Calculated properties

When tetragonal Cs₅Au₂Po [#140] is calculated with r2SCAN meta-GGA, the DOS at the Fermi level (SOC included) is 0.63 per eV per atom. When CaZnCo2F8 [Cmmm] is calculated with r²SCAN+U, the formation energy is -2.86 eV per atom.